Relaxed structures from a DFT study of interstitial Be at the threading mixed (a+c) dislocation in GaN (P63mc)

They can include metastable forms and reference structures, such as a clean host or a free molecule. Learned potentials proposed many of the starting structures, and made any amorphous part.

The defect in the dipole's cell (BeGa336N336, charge -1, net moment 1 μB), relaxed in r2SCAN:
673
Lattice="19.2073 -19.3712 2.4399 18.9034 19.3712 -3.2153 0 0 10.3674" pbc="T T T"
N 21.716 9.209 -1.754
N 16.974 12 -1.822
N 23.354 11.984 -1.759
N 20.191 11.98 -1.712
Ga 13.664 10.204 -1.612
N 15.718 14.848 -1.58
N 18.837 14.77 -1.562
N 21.981 14.754 -1.581
Ga 28.042 7.434 -1.485
N 20.69 17.538 -1.35
Ga 16.894 10.127 -1.262
Ga 26.454 10.15 -1.348
N 17.535 17.592 -1.293
Ga 24.916 7.41 -1.185
Ga 23.306 10.147 -1.153
Ga 24.952 12.905 -1.153
Ga 15.374 12.972 -1.245
Ga 26.625 4.696 -1.114
Ga 18.546 7.355 -1.137
Ga 21.759 7.381 -1.073
Ga 20.12 10.129 -1.121
Ga 18.599 12.901 -1.065
Ga 21.795 12.9 -1.044
Ga 20.333 4.613 -0.916
Ga 23.513 4.636 -0.937
Ga 20.438 15.673 -0.856
Ga 28.602 2.054 -0.785
Ga 17.309 15.711 -0.82
Ga 25.46 1.894 -0.708
Ga 19.135 1.827 -0.636
Ga 22.296 1.861 -0.648
Ga 19.155 18.466 -0.609
Ga 30.354 -0.566 -0.461
Ga 35.407 1.035 -0.512
Ga 32.217 1.258 -0.533
Ga 27.351 -0.835 -0.392
N 7.086 4.628 -0.28
N 32.574 4.78 -0.325
Ga 12.856 0.541 -0.127
Ga 34.177 3.79 -0.051
N 10.361 4.571 -0.123
N 8.852 7.372 -0.098
Ga 29.345 -3.583 -0.009
Ga 9.898 0.84 0.041
N 10.501 10.166 0.005
Ga 3.602 0.92 0.1
Ga 6.757 0.91 0.064
N 12.118 7.321 0.183
Ga 16.776 -3.8 0.313
Ga 5.456 3.691 0.281
Ga 8.666 3.663 0.332
N 29.56 4.781 0.298
N 13.724 4.412 0.393
Ga 7.206 6.458 0.438
N 13.72 10.189 0.365
Ga 31.195 -6.314 0.491
N 27.982 7.457 0.455
Ga 11.935 3.579 0.551
Ga 10.43 6.414 0.613
N 15.328 7.296 0.576
N 26.409 10.173 0.596
N 12.202 -4.782 0.738
N 16.921 10.135 0.706
N 15.391 12.995 0.721
Ga 15.388 -6.592 0.841
Ga 31.196 4.068 0.763
N 26.601 4.673 0.828
N 18.566 7.337 0.827
N 24.896 7.406 0.761
Ga 12.075 9.213 0.804
N 20.121 10.134 0.837
N 23.285 10.159 0.797
N 24.905 12.939 0.796
N 10.643 -7.449 0.904
N 17.125 4.512 0.919
Ga 29.606 6.588 0.913
N 21.763 7.371 0.881
N 18.588 12.923 0.896
N 21.765 12.925 0.91
N 20.361 4.582 1.044
N 23.525 4.614 1.015
Ga 13.674 6.3 0.996
Ga 13.692 12.075 0.996
Ga 13.838 -9.278 1.092
Ga 28.019 9.259 1.084
N 17.194 15.741 1.129
N 20.371 15.71 1.098
Ga 13.841 -4.065 1.194
N 33.64 -1.524 1.242
N 28.657 1.984 1.169
Ga 15.268 9.193 1.172
N 7.559 -7.4 1.261
N 9.239 -4.678 1.288
N 16.007 1.642 1.343
N 19.161 1.784 1.323
N 22.326 1.831 1.309
N 25.495 1.861 1.25
Ga 26.504 6.515 1.332
N 19.09 18.504 1.343
Ga 12.274 -6.593 1.35
N 35.415 1.082 1.446
N 32.252 1.343 1.407
Ga 28.202 3.812 1.426
Ga 16.947 6.411 1.398
Ga 18.506 9.206 1.419
Ga 24.882 9.237 1.363
Ga 16.931 11.995 1.399
Ga 10.691 -9.252 1.522
N 6.191 -4.619 1.529
N 30.353 -0.57 1.465
Ga 23.372 6.47 1.529
Ga 21.718 9.22 1.476
Ga 20.166 11.975 1.513
Ga 23.35 11.983 1.475
Ga 33.471 -3.41 1.6
N 11.213 -1.993 1.573
N 21.063 -0.965 1.636
N 24.224 -0.93 1.588
N 27.374 -0.873 1.557
Ga 15.599 3.518 1.574
Ga 20.186 6.452 1.553
Ga 15.483 14.823 1.621
N 8.082 -1.858 1.707
N 14.761 -1.366 1.702
N 17.891 -1.055 1.711
Ga 18.805 3.657 1.736
Ga 25.139 3.718 1.681
Ga 18.755 14.745 1.67
Ga 21.939 14.741 1.651
Ga 9.17 -6.515 1.803
N 4.935 -1.837 1.804
N 12.836 0.567 1.802
Ga 21.995 3.694 1.762
Ga 10.84 -3.829 1.865
N 22.987 -3.715 1.895
N 26.175 -3.682 1.886
Ga 35.264 -0.779 1.948
N 34.148 3.874 1.882
Ga 17.482 17.547 1.934
Ga 20.645 17.516 1.878
N 19.844 -3.75 1.998
N 29.454 -3.6 1.959
Ga 32.163 -0.577 2.023
N 6.779 0.934 2.018
N 9.911 0.877 1.991
Ga 23.964 0.941 2.02
Ga 27.157 1.007 1.968
N 23.082 -14.73 2.144
N 24.781 -6.474 2.103
Ga 17.664 0.834 2.093
N 3.623 0.942 2.055
Ga 20.798 0.91 2.059
Ga 30.363 1.429 2.059
N 19.921 -14.712 2.234
N 24.821 -11.984 2.237
N 23.25 -9.237 2.233
N 21.596 -6.493 2.159
N 28.014 -6.435 2.188
N 16.754 -3.883 2.249
Ga 7.789 -3.715 2.162
Ga 14.656 0.579 2.245
Ga 33.867 2.022 2.216
N 5.476 3.71 2.238
N 21.628 -11.984 2.278
N 26.463 -9.223 2.259
Ga 4.673 -3.696 2.3
Ga 22.698 -1.845 2.344
Ga 25.866 -1.806 2.31
Ga 29.056 -1.716 2.274
N 8.695 3.692 2.295
N 16.793 -14.654 2.441
N 20.079 -9.252 2.357
N 18.455 -6.541 2.366
Ga 19.54 -1.884 2.42
Ga 12.884 -1.4 2.409
Ga 9.723 -1.006 2.4
N 7.217 6.464 2.396
N 18.473 -11.971 2.458
N 31.316 -6.341 2.469
Ga 16.385 -2.036 2.528
Ga 3.394 -0.922 2.548
Ga 6.551 -0.934 2.483
N 11.97 3.595 2.509
Ga 19.654 -18.435 2.608
N 16.927 -9.26 2.632
Ga 24.62 -4.598 2.596
Ga 27.862 -4.532 2.639
N 31.072 3.763 2.577
N 10.463 6.421 2.579
Ga 21.459 -4.629 2.656
Ga 11.573 1.702 2.715
Ga 5.236 1.846 2.742
Ga 8.402 1.815 2.737
Ga 21.493 -15.68 2.765
N 15.333 -11.939 2.786
Ga 23.213 -7.381 2.803
Ga 26.412 -7.347 2.817
N 15.329 -6.563 2.779
Ga 18.37 -4.687 2.847
Ga 2.079 1.851 2.792
N 12.114 9.188 2.778
Ga 18.362 -15.654 2.901
Ga 23.222 -12.913 2.858
Ga 21.686 -10.158 2.931
Ga 24.858 -10.138 2.878
Ga 20.071 -7.415 2.938
Ga 7.103 4.601 2.943
Ga 32.675 4.684 2.925
N 29.543 6.528 2.851
Ga 20.066 -12.914 2.968
Ga 28.068 -10.131 2.976
N 13.78 -9.246 3.032
Ga 29.654 -7.294 2.994
N 13.721 -3.78 3.011
N 13.739 6.299 2.975
N 27.969 9.23 3.025
N 13.717 12.079 2.968
Ga 18.544 -10.165 3.131
Ga 31.233 -4.468 3.112
Ga 10.367 4.531 3.09
Ga 8.834 7.352 3.12
N 15.304 9.185 3.145
Ga 16.939 -12.884 3.217
N 12.201 -11.904 3.231
Ga 16.957 -7.444 3.24
Ga 10.445 10.139 3.222
N 12.21 -6.533 3.29
Ga 15.309 -4.725 3.332
N 26.449 6.472 3.276
N 24.854 9.221 3.31
N 28.103 3.721 3.365
N 16.976 6.388 3.364
Ga 12.08 7.304 3.393
N 18.522 9.205 3.381
N 21.713 9.211 3.43
N 16.955 12.02 3.368
N 23.349 11.986 3.425
Ga 15.408 -10.148 3.471
N 10.634 -9.216 3.463
N 33.189 -3.506 3.477
N 15.54 3.524 3.514
Ga 29.699 4.731 3.545
N 20.177 6.429 3.51
N 23.338 6.44 3.48
N 20.181 11.986 3.472
Ga 13.83 -12.807 3.635
N 25.07 3.668 3.628
Ga 13.76 4.427 3.629
Ga 13.663 10.196 3.579
N 18.783 14.776 3.624
N 21.96 14.757 3.603
N 15.514 14.915 3.6
Ga 13.834 -7.452 3.686
N 9.108 -6.471 3.746
N 18.763 3.625 3.694
N 21.943 3.653 3.716
Ga 28.041 7.434 3.699
N 10.74 -3.743 3.8
Ga 15.291 7.31 3.786
Ga 26.453 10.15 3.836
N 20.674 17.54 3.832
Ga 12.262 -10.118 3.895
N 35.151 -0.803 3.885
N 27.082 0.957 3.927
Ga 16.886 10.138 3.92
Ga 15.341 13.008 3.928
N 17.513 17.59 3.885
Ga 12.352 -4.735 3.985
N 32.129 -0.606 3.955
N 17.613 0.791 4.042
N 20.74 0.861 4.013
N 23.894 0.892 3.975
N 30.299 1.304 3.997
Ga 18.543 7.359 4.047
Ga 24.915 7.411 3.999
Ga 23.304 10.149 4.03
Ga 24.949 12.906 4.031
Ga 10.709 -7.427 4.149
N 7.717 -3.664 4.107
Ga 17.08 4.565 4.132
Ga 26.624 4.696 4.07
Ga 21.758 7.383 4.11
Ga 20.117 10.133 4.062
Ga 18.587 12.906 4.123
Ga 21.789 12.902 4.14
N 28.953 -1.78 4.232
N 14.618 0.55 4.178
N 33.852 2.083 4.163
Ga 23.511 4.637 4.247
N 4.61 -3.654 4.25
N 22.632 -1.894 4.298
N 25.791 -1.854 4.265
N 12.827 -1.325 4.344
Ga 20.332 4.614 4.267
Ga 17.209 15.712 4.313
Ga 20.408 15.675 4.322
N 19.481 -1.939 4.374
N 9.661 -0.953 4.359
N 6.489 -0.886 4.437
Ga 28.6 2.051 4.4
Ga 7.583 -7.398 4.503
Ga 9.266 -4.7 4.533
N 24.534 -4.643 4.549
N 16.379 -2.116 4.478
Ga 33.498 -1.778 4.461
N 3.334 -0.881 4.5
Ga 19.133 1.827 4.548
Ga 22.294 1.862 4.535
Ga 25.456 1.895 4.474
N 19.669 -18.408 4.563
N 21.385 -4.675 4.605
N 27.701 -4.595 4.587
Ga 15.983 1.721 4.565
Ga 19.135 18.46 4.574
N 21.505 -15.66 4.718
Ga 30.33 -0.585 4.723
Ga 35.364 0.986 4.67
Ga 32.216 1.229 4.658
N 11.509 1.786 4.673
N 2.024 1.889 4.744
N 5.189 1.884 4.696
N 8.361 1.861 4.693
N 18.361 -15.622 4.848
N 23.222 -12.903 4.811
N 24.847 -10.147 4.834
N 23.172 -7.407 4.756
N 26.38 -7.383 4.776
N 18.281 -4.748 4.79
Ga 6.176 -4.632 4.767
Ga 11.159 -2.077 4.808
Ga 24.192 -0.897 4.817
Ga 27.336 -0.838 4.786
N 20.052 -12.901 4.916
N 21.66 -10.162 4.881
N 28.065 -10.166 4.938
N 20.014 -7.44 4.885
N 29.613 -7.411 4.95
N 30.786 -4.652 4.891
Ga 8.047 -1.888 4.935
Ga 14.731 -1.283 4.94
Ga 17.869 -0.993 4.933
Ga 21.036 -0.926 4.863
N 7.083 4.623 4.904
N 32.575 4.777 4.86
Ga 4.899 -1.858 5.033
N 18.502 -10.168 5.075
Ga 22.947 -3.685 5.124
Ga 26.097 -3.656 5.105
Ga 12.855 0.54 5.057
Ga 34.174 3.777 5.131
N 10.361 4.569 5.061
N 8.844 7.358 5.085
N 16.906 -12.862 5.158
N 16.882 -7.478 5.182
Ga 19.826 -3.712 5.232
Ga 29.269 -3.603 5.179
Ga 9.896 0.84 5.225
Ga 6.753 0.909 5.248
N 10.476 10.132 5.194
Ga 18.143 -17.475 5.336
Ga 24.758 -6.449 5.329
N 15.185 -4.818 5.269
Ga 3.593 0.918 5.284
Ga 23.115 -14.757 5.375
N 15.349 -10.166 5.411
Ga 21.594 -6.469 5.391
Ga 27.972 -6.411 5.396
N 12.119 7.318 5.368
Ga 19.97 -14.748 5.472
Ga 21.657 -11.995 5.512
Ga 24.829 -11.992 5.463
Ga 23.255 -9.228 5.463
Ga 26.447 -9.218 5.48
Ga 16.774 -3.8 5.497
Ga 5.452 3.688 5.465
Ga 8.664 3.661 5.516
N 29.559 4.781 5.482
N 13.761 -12.845 5.574
Ga 20.105 -9.244 5.594
N 13.757 -7.489 5.625
Ga 18.476 -6.514 5.607
N 13.726 4.411 5.578
Ga 7.2 6.45 5.623
N 27.982 7.456 5.639
N 13.718 10.198 5.555
Ga 16.865 -14.704 5.683
Ga 18.523 -11.988 5.698
Ga 31.168 -6.379 5.663
Ga 11.935 3.578 5.735
N 12.198 -10.147 5.834
Ga 10.428 6.412 5.796
N 15.328 7.298 5.761
N 26.41 10.172 5.78
Ga 16.975 -9.271 5.874
N 12.2 -4.782 5.922
Ga 31.195 4.065 5.944
N 24.896 7.406 5.945
N 16.919 10.138 5.887
N 15.395 13.031 5.907
Ga 15.398 -11.976 6.028
Ga 15.387 -6.592 6.024
N 26.601 4.672 6.012
N 18.565 7.338 6.01
Ga 12.072 9.213 5.985
N 20.122 10.133 6.019
N 23.285 10.157 5.98
N 24.907 12.938 5.979
N 10.642 -7.449 6.088
N 17.124 4.513 6.103
Ga 29.606 6.587 6.096
N 21.763 7.37 6.064
N 18.594 12.924 6.084
N 21.769 12.923 6.094
N 20.359 4.583 6.228
N 23.524 4.615 6.198
Ga 13.674 6.3 6.18
Ga 13.66 12.107 6.162
Ga 13.837 -9.277 6.276
Ga 28.019 9.259 6.267
N 20.407 15.715 6.275
N 17.294 15.768 6.273
N 7.557 -7.399 6.445
Ga 13.839 -4.065 6.378
N 33.556 -1.675 6.427
N 25.49 1.863 6.433
N 28.653 1.982 6.353
Ga 15.264 9.198 6.354
Ga 12.269 -11.943 6.475
Ga 12.273 -6.592 6.534
N 9.236 -4.677 6.472
N 16.006 1.643 6.527
N 19.159 1.784 6.507
N 22.323 1.831 6.493
Ga 26.504 6.514 6.515
Ga 24.883 9.236 6.547
N 19.123 18.514 6.527
N 35.387 1.053 6.62
N 32.248 1.318 6.594
Ga 28.201 3.811 6.609
Ga 16.946 6.412 6.581
Ga 18.505 9.207 6.602
Ga 16.929 11.993 6.575
Ga 10.69 -9.251 6.706
N 6.183 -4.617 6.713
N 27.35 -0.868 6.738
N 30.327 -0.58 6.653
Ga 20.186 6.452 6.736
Ga 23.371 6.47 6.713
Ga 21.719 9.219 6.66
Ga 20.171 11.971 6.697
Ga 23.353 11.98 6.658
N 11.211 -1.993 6.757
N 21.057 -0.964 6.82
N 24.213 -0.929 6.772
Ga 15.596 3.519 6.757
Ga 21.96 14.739 6.834
Ga 15.693 14.839 6.828
Ga 18.81 14.75 6.843
N 8.079 -1.857 6.891
N 14.759 -1.366 6.885
N 17.888 -1.054 6.895
Ga 18.803 3.657 6.92
Ga 21.993 3.694 6.946
Ga 25.137 3.719 6.865
Ga 9.168 -6.514 6.986
Ga 10.838 -3.828 7.049
Ga 33.132 -3.51 7.003
N 4.928 -1.837 6.987
N 12.835 0.568 6.987
N 22.967 -3.715 7.078
N 26.123 -3.685 7.068
N 29.26 -3.59 7.127
Ga 35.201 -0.829 7.076
N 34.147 3.863 7.064
Ga 20.667 17.518 7.061
Ga 17.525 17.565 7.11
N 19.836 -3.75 7.182
Ga 32.144 -0.612 7.192
N 3.618 0.941 7.238
N 6.776 0.935 7.201
N 9.91 0.878 7.175
Ga 20.795 0.91 7.243
Ga 23.96 0.942 7.204
Ga 27.149 1.01 7.151
Ga 30.359 1.415 7.237
N 18.076 -17.447 7.286
N 23.077 -14.734 7.328
N 21.59 -6.495 7.343
N 24.766 -6.477 7.287
Ga 7.785 -3.715 7.345
Ga 17.662 0.834 7.276
N 19.912 -14.721 7.419
N 24.816 -11.99 7.42
N 23.245 -9.241 7.417
N 26.454 -9.235 7.441
N 27.986 -6.444 7.369
N 16.751 -3.884 7.432
Ga 14.656 0.58 7.428
Ga 33.86 2.01 7.4
N 5.475 3.711 7.422
N 21.624 -11.989 7.462
N 20.076 -9.255 7.54
N 18.453 -6.542 7.549
Ga 4.662 -3.696 7.482
Ga 22.689 -1.844 7.528
Ga 25.848 -1.807 7.494
Ga 29.015 -1.702 7.464
N 8.694 3.694 7.478
N 16.789 -14.66 7.625
N 18.47 -11.974 7.642
N 31.223 -6.45 7.626
Ga 19.536 -1.884 7.604
Ga 12.882 -1.399 7.593
Ga 9.721 -1.005 7.584
N 7.22 6.47 7.582
Ga 30.977 -4.463 7.718
Ga 16.383 -2.036 7.712
Ga 3.386 -0.923 7.73
Ga 6.547 -0.933 7.666
N 11.969 3.597 7.693
Ga 19.638 -18.445 7.793
N 16.926 -9.262 7.816
Ga 21.447 -4.63 7.841
Ga 24.588 -4.602 7.782
Ga 27.764 -4.551 7.835
N 31.075 3.761 7.758
N 10.464 6.426 7.763
Ga 21.487 -15.685 7.95
Ga 11.572 1.704 7.899
Ga 5.233 1.847 7.926
Ga 8.401 1.816 7.921
Ga 23.218 -12.917 8.042
N 15.333 -11.942 7.97
Ga 23.204 -7.387 7.987
Ga 26.394 -7.36 7.993
N 15.328 -6.564 7.963
Ga 18.365 -4.688 8.031
Ga 2.072 1.849 7.975
N 29.544 6.527 8.034
N 12.115 9.198 7.959
Ga 18.35 -15.67 8.084
Ga 21.681 -10.162 8.115
Ga 24.851 -10.145 8.062
Ga 20.067 -7.418 8.122
Ga 7.104 4.604 8.127
Ga 32.677 4.682 8.106
N 13.719 12.104 8.146
Ga 20.061 -12.92 8.152
Ga 28.053 -10.151 8.162
N 13.78 -9.248 8.216
Ga 29.616 -7.339 8.18
N 13.721 -3.781 8.195
N 13.738 6.302 8.159
N 27.97 9.23 8.208
Ga 18.542 -10.168 8.315
Ga 10.366 4.534 8.274
Ga 8.839 7.362 8.305
N 15.305 9.189 8.328
Ga 16.937 -12.889 8.401
N 12.202 -11.906 8.415
Ga 16.955 -7.446 8.424
Ga 10.458 10.164 8.409
N 12.211 -6.534 8.473
Ga 15.308 -4.726 8.516
N 28.105 3.723 8.548
N 16.976 6.388 8.548
N 26.45 6.471 8.459
N 24.856 9.219 8.494
N 10.635 -9.218 8.646
Ga 12.079 7.309 8.576
N 18.528 9.199 8.564
Ga 15.407 -10.15 8.655
N 15.539 3.525 8.697
Ga 29.702 4.73 8.727
N 20.179 6.427 8.694
N 23.339 6.439 8.664
Ga 13.83 -12.81 8.819
N 25.072 3.667 8.812
Ga 13.759 4.429 8.812
Ga 13.834 -7.453 8.869
N 9.109 -6.472 8.929
N 18.763 3.625 8.878
N 21.944 3.652 8.9
N 10.742 -3.743 8.984
N 33.472 -3.341 8.997
N 35.254 -0.717 9.026
Ga 15.29 7.311 8.969
Ga 12.262 -10.119 9.079
N 32.161 -0.58 9.13
N 27.088 0.957 9.112
Ga 12.352 -4.736 9.168
N 17.615 0.791 9.226
N 20.742 0.861 9.197
N 23.898 0.891 9.16
N 30.302 1.312 9.177
Ga 10.71 -7.428 9.332
N 7.723 -3.664 9.29
Ga 17.079 4.565 9.315
N 4.623 -3.654 9.432
N 28.98 -1.768 9.423
N 14.619 0.55 9.361
N 33.866 2.095 9.351
N 22.639 -1.894 9.483
N 25.807 -1.854 9.451
N 12.829 -1.325 9.528
N 9.664 -0.953 9.542
N 19.485 -1.939 9.558
N 6.495 -0.885 9.62
N 19.66 -18.413 9.747
Ga 7.585 -7.4 9.686
Ga 9.269 -4.701 9.717
N 24.558 -4.639 9.738
N 16.381 -2.116 9.661
Ga 33.663 -1.56 9.678
N 3.349 -0.878 9.682
Ga 15.984 1.722 9.748
N 21.394 -4.673 9.791
N 27.763 -4.584 9.799
N 30.909 -4.564 9.805
N 21.503 -15.662 9.902
N 23.176 -7.405 9.94
Ga 6.184 -4.633 9.95
Be 32.273 -3.854 9.875
N 11.51 1.787 9.857
N 2.036 1.895 9.927
N 5.195 1.887 9.879
N 8.363 1.863 9.876
N 18.354 -15.633 10.03
N 23.222 -12.902 9.995
N 24.85 -10.144 10.018
N 26.388 -7.378 9.957
N 18.285 -4.747 9.975
Ga 11.161 -2.077 9.992
Ga 21.041 -0.927 10.048
Ga 24.202 -0.898 10.002
N 20.05 -12.904 10.1
N 21.661 -10.162 10.065
N 28.074 -10.148 10.127
N 20.017 -7.44 10.069
Ga 8.052 -1.889 10.118
Ga 14.733 -1.283 10.124
Ga 17.872 -0.993 10.117
N 29.642 -7.355 10.157
Ga 4.909 -1.858 10.216
N 16.906 -12.866 10.342
N 18.503 -10.169 10.259
Ga 22.959 -3.684 10.31
Ga 26.126 -3.651 10.3
N 16.884 -7.478 10.366
Ga 19.831 -3.712 10.416
Ga 18.123 -17.493 10.51
Ga 24.763 -6.448 10.514
N 15.188 -4.818 10.453
Ga 23.114 -14.757 10.558
Ga 24.83 -11.99 10.648
N 15.35 -10.167 10.595
Ga 23.257 -9.227 10.647
Ga 21.596 -6.469 10.576
Ga 27.97 -6.408 10.593
Ga 19.964 -14.753 10.653
Ga 21.656 -11.996 10.695
Ga 26.449 -9.213 10.667
N 13.763 -12.847 10.758
Ga 20.106 -9.245 10.778
N 13.758 -7.489 10.809
Ga 18.478 -6.514 10.79
Ga 16.863 -14.71 10.865
Ga 18.523 -11.991 10.881
N 12.199 -10.147 11.018
Ga 16.976 -9.271 11.058
Ga 15.399 -11.977 11.212
Ga 12.27 -11.944 11.658
N 18.104 -17.421 12.463
